Simulation summary

Formula  Symmetry  Method  Remark  Formation energy from the elements [eV atom⁻¹]
SrCa3N2F2  R-3m  r²SCAN+D3(BJ)-ATM  doubtful: it includes the strain energy of another functional's geometry  -2.24
Ga5N2PAs2  Cm  DFT-LDA  doubtful: it includes the strain energy of another functional's geometry  -0.31
PtZn3  P4/mmm  TPSS  -  -0.26
NbAu6Ga  P4/mmm  DFT-LDA  doubtful: it includes the strain energy of another functional's geometry  0.03